1. Y<sub>2</sub>PtSi [Amm2, no. 38]: DFT (LDA) density of states within about 0.2 eV of the Fermi energy 0.670 states/eV per atom, mean magnitude of the group velocity on the Fermi surface 3.013 10⁵ m/s
2. SrRhSi [P4/nmm]: DFT-PBEsol density of states within about 0.2 eV of the Fermi energy 0.495 states/eV per atom, G<sub>VRH</sub> 33.01 GPa, Hill Young's modulus E<sub>H</sub> 77.51 GPa, elastic stiffness constant C<sub>11</sub> 137.9 GPa, elastic stiffness constant C<sub>12</sub> 50.91 GPa, elastic stiffness constant C<sub>13</sub> 19.81 GPa
3. Fe<sub>5</sub>Al<sub>4</sub>Si [P4/mmm, no. 123]: r2SCAN+SOC density of states within about 0.2 eV of the Fermi energy 0.726 states/eV per atom, largest local spin magnetic moment μ<sub>spin</sub> 0.978 μ_B, maximum absolute site-resolved orbital moment m<sub>orb</sub> 0.046 μ_B
4. MgYInCu [F-43m, no. 216]: hybrid DFT (HSE06) density of states within about 0.2 eV of the Fermi energy 0.298 states/eV per atom, mean magnitude of the group velocity on the Fermi surface 8.626 10⁵ m/s
5. Ge<sub>3</sub>C [R-3m, no. 166], +2.4% biaxial (0001) strain at constant perpendicular cell length: DFT (r2SCAN) density of states within about 0.2 eV of the Fermi energy 0.048 states/eV per atom, total energy per atom referenced to zero strain 13.77 meV/atom, average of the two in-plane principal stresses (tension taken as positive) 5.054 GPa
6. Rh<sub>5</sub>Ge<sub>3</sub> [Cmmm, no. 65], same cell size and shape as Rh<sub>5</sub>Sn<sub>3</sub>: DFT (r2SCAN) density of states within about 0.2 eV of the Fermi energy 0.480 states/eV per atom
7. RuIr<sub>7</sub> [Fm-3m, no. 225]: revTPSS density of states within about 0.2 eV of the Fermi energy 0.853 states/eV per atom
8. MoAu<sub>5</sub> [Cmmm, no. 65]: DFT (LDA) (remark: not the ground state) density of states within about 0.2 eV of the Fermi energy 1.058 states/eV per atom, spin polarization P close to the Fermi level -1.71 %, largest local spin magnetic moment μ<sub>spin</sub> 0.623 μ_B
9. Ti<sub>2</sub>TaSb [P4/mmm, no. 123]: DFT (LDA) density of states within about 0.2 eV of the Fermi energy 0.691 states/eV per atom, mean magnitude of the group velocity on the Fermi surface 3.483 10⁵ m/s
10. CaTaIr [P4/nmm]: rev-vdW-DF2 density of states within about 0.2 eV of the Fermi energy 0.657 states/eV per atom
11. PtNi<sub>2</sub>Pb [I-4m2, no. 119]: rMS-RPBEl density of states within about 0.2 eV of the Fermi energy 0.856 states/eV per atom, mean magnitude of the group velocity on the Fermi surface 3.400 10⁵ m/s
12. Ru<sub>2</sub>AlSi [Fm-3m, no. 225]: hybrid DFT (HSE06) density of states within about 0.2 eV of the Fermi energy 0.217 states/eV per atom, mean magnitude of the group velocity on the Fermi surface 10.47 10⁵ m/s
13. FeCo<sub>2</sub>PtN [P4/mmm, no. 123]: hybrid DFT (HSE06) density of states within about 0.2 eV of the Fermi energy 0.237 states/eV per atom, spin polarization P close to the Fermi level -54.10 %, G<sub>VRH</sub> 93.47 GPa, Hill Young's modulus E<sub>H</sub> 238.6 GPa, elastic stiffness constant C<sub>11</sub> 327.7 GPa, elastic stiffness constant C<sub>12</sub> 121.5 GPa
14. In (indium) [R-3m, no. 166]: hybrid DFT (HSE06) density of states within about 0.2 eV of the Fermi energy 0.430 states/eV per atom
15. CoCu [Amm2, no. 38]: DFT-PBEsol (remark: doubtful) density of states within about 0.2 eV of the Fermi energy 0.963 states/eV per atom, largest local spin magnetic moment μ<sub>spin</sub> 1.593 μ_B
16. WCoPt [Imm2], -2% uniaxial strain along [010]: hybrid DFT (HSE06) density of states within about 0.2 eV of the Fermi energy 0.468 states/eV per atom, mean magnitude of the group velocity on the Fermi surface 6.230 10⁵ m/s, total energy per atom referenced to zero strain 3.745 meV/atom, uniaxial normal stress (compression negative) -4.213 GPa